DFT results

transition-state theory on PBE0-D3(BJ) run on gas-phase reaction ZnHPh → Zn + C6H6 (remark: not checked against measurements) finished: log10 of the high-pressure-limit rate constant in s⁻¹ at 200 °C = -21.5, log10 of the high-pressure-limit rate constant in s⁻¹ at 300 °C = -15.2, log10 of the high-pressure-limit rate constant in s⁻¹ at 400 °C = -10.8